Crystal, Symmetry, System, Method, Lowest optical-branch frequency at the BZ center (negative for an imaginary mode) [1/cm]
TaNbPd2, P4/mmm, -, r2SCAN, 98.18
SiTe2, Ibam, +1.5% biaxial strain in the (001) plane, vdW-DF3-opt1, 43.82
Mg4AuGa, I422, on the lattice of Mg4CuGa, PET-OMat-S (machine-learned potential), 87.75
AgPdRhZr, "Pmmm, No. 47", -, r2SCAN, 121.8